rhombohedral SnGe$_{4}$ (R3m, rhombohedral), (010)-plane biaxial strain: -1.2%
functional: GFN1-xTB (tight binding)
volume: 25.5 Å3/atom